DFT results

A thin (110)-oriented layer of CaSnO3 (thickness ≈ 12 Å, indices referred to the ordered cell, Sr substituted for the outermost Ca) was studied in HISS (remark: doubtful: the cells may differ in a second way, such as a distortion that only some of them made, so their differences needn't come from the stated change), where its calculated minimum direct energy gap equals 4.361 eV.